HSE06 predicts that wurtzite GeSi (space group P63mc) has an E_form of 0.0 eV/atom.

r2SCAN predicts that rhombohedral CaZr2O2 (space group R-3m) has an E_form of -2.4 eV/atom.

r²SCAN+rVV10 gives monoclinic Cs3Sc8Zr4O8N8 (space group Cm) an E_form of -2.6 eV/atom.

r2SCAN predicts that orthorhombic Y2CoSe (space group Cmcm) has an E_form of -1.1 eV/atom.